Simulation summary

We ran r2SCAN+rVV10 on Rb₃MgHg₂Cl₉ [#164] and found that its formation energy from the elements is -1.71 eV/atom.

When BaPtF₆ [#148] is calculated with DFT-r2SCAN, the formation energy from the elements is -2.68 eV/atom.